r2SCAN+U predicts that LiCaNp2O8 (space group Cm) has an other spins edge below the valence band top of 0.10 eV and an other spins edge above the conduction band bottom of 0.02 eV.
r2SCAN+rVV10 predicts that Ce4O4I3Br (space group P4mm) has an other spins edge below the valence band top of 2.49 eV and an other spins edge above the conduction band bottom of 0.61 eV.
r2SCAN+rVV10 predicts that C5H5CoN7O2 (space group P21/c) has an other spins edge below the valence band top of 0.37 eV and an other spins edge above the conduction band bottom of 0.42 eV.
r2SCAN+U gives BiTiWO6 (space group C2) an other spins edge below the valence band top of 1.16 eV and an other spins edge above the conduction band bottom of 0.18 eV.
r2SCAN meta-GGA predicts that stoiberite (Cu5V2O10) has an other spins edge below the valence band top of 0.20 eV and an other spins edge above the conduction band bottom of 0.28 eV.
r2SCAN+rVV10 gives K3CePu2S6 (space group C2/m) an other spins edge below the valence band top of 2.19 eV and an other spins edge above the conduction band bottom of 0.86 eV.
r2SCAN meta-GGA gives AgAl2O(BO3)2 (space group C2) an other spins edge below the valence band top of 0.01 eV and an other spins edge above the conduction band bottom of 4.08 eV.
r2SCAN+rVV10 predicts that Pa2I8Cl (space group C2/m) has an other spins edge below the valence band top of 0.99 eV and an other spins edge above the conduction band bottom of 0.58 eV.
r2SCAN+rVV10 predicts that KTlTaBr6 (space group P-31c) has an other spins edge below the valence band top of 2.17 eV and an other spins edge above the conduction band bottom of 0.42 eV.
r2SCAN+U predicts that bonaccordite (Ni2FeO2(BO3)) has an other spins edge below the valence band top of 0.08 eV and an other spins edge above the conduction band bottom of 1.49 eV.
r2SCAN meta-GGA gives Am3SbO7 (space group P-1) an other spins edge below the valence band top of 2.93 eV and an other spins edge above the conduction band bottom of 0.83 eV.
r2SCAN+U predicts that NaTi3F10 (space group Fdd2) has an other spins edge below the valence band top of 4.30 eV and an other spins edge above the conduction band bottom of 0.67 eV.